When monoclinic Ca<sub>3</sub>PtGe<sub>3</sub> (#12) is calculated with DFT (r2SCAN), the E<sub>form</sub> is -0.87 eV per atom.
We ran DFT (r2SCAN) on trigonal RbLiZrF<sub>6</sub> (#163) and found that its E<sub>form</sub> is -3.65 eV per atom.
We ran r2SCAN+rVV10 on rhombohedral CaPuI<sub>6</sub> (#148) and found that its E<sub>form</sub> is -1.34 eV per atom.
We ran r2SCAN+rVV10 on C28H36N2 (P-1) and found that its E<sub>form</sub> is -0.07 eV per atom.